Computed values

| crystal | symmetry | method | lowest ω_opt(Γ) (< 0 if imaginary) [cm⁻¹] | mean high-frequency relative permittivity | directionally averaged long-wavelength refractive index | ne − no |
|---|---|---|---|---|---|---|
| Sr2AlO3H | I4mm | DFT-PBEsol | 130.3 | 3.898 | 1.974 | 0.028 |